Within HSE06, the Ge(Zr)–F(O) pair in baddeleyite (ZrO₂) (charge 0, spin 1/2, on the O site with 3 Zr at a mean 2.09 Å, about C1 symmetry, nucleus: O with 1 Ge at 1.89 Å and 3 Zr at 2.18 to 2.32 Å, 1.89 Å from the atom with the most spin) (remark: this charge is never the stable one) is found to have a spin-up minus spin-down p occupation in the atom's PAW sphere of 0.034 electrons.
Within r2SCAN, an O atom (bonded to 2 In and 1 Ga; 3.20 Å from the defect) at an O vacancy with one H 3.5 Å away (charge -1; as H on metal; the missing O was bonded to 2 In and 1 Ga; the metals nearest to the vacant site are In at 1.7 Å, In at 1.8 Å, In at 2.1 Å, In at 3.0 Å and In at 3.6 Å) in amorphous multicomponent oxide with In, Ga and Zn cations in a mole ratio of 4:1:1 (remark: such values missed their lab check; a learned potential made the glass; it may ionize in a larger cell; metals trap two of the electrons, and in HSE06 such forms are almost never as stable as charge +1) is found to have an oxygen-17 quadrupolar coupling C_Q of 4.63 MHz and an EFG tensor asymmetry of 0.73.
The band of the bend of SiH bonded to three Si (4 modes per cell) beside the reacting site before the step Ga(CH3)3(g) → Ga(CH3)2* + CH3* (at two bonded surface atoms (bare Si and bare Si)) on otherwise H-saturated Si(110) surface (A_cell = 1.3 nm²) was studied in rev-vdW-DF2, where its mean harmonic wavenumber weighted by IR intensity equals 607 cm-1.
Within r2SCAN, an O atom (bonded to 2 In and 1 Ga; 3.37 Å from the defect) at an O vacancy holding one H (charge +1; as H on metal; the missing O was bonded to 2 In and 2 Ga; nearest metals Ga at 2.0 Å, In at 2.0 Å, In at 2.2 Å, Ga at 2.5 Å and Ga at 3.7 Å) in a-In-Ga-O (cation ratio In:Ga = 2:1) (remark: such values missed their lab check; a learned potential made the glass) is found to have an oxygen-17 quadrupolar coupling C_Q of 4.93 MHz and an EFG tensor asymmetry of 0.38.